DFT results

crystal; space group; functional; remark; enthalpy of mixing ΔH_mix with respect to pure Fm3̄m iridium and Fm3̄m nickel [meV atom⁻¹]
NiIr3; Pm-3m; PBE; doubtful: it includes the strain energy of another functional's geometry; 91.63
NiIr; P4/mmm; SevenNet-l3i5 (machine-learned potential); doubtful: the cell and its end members may not have kept one structure; 68.45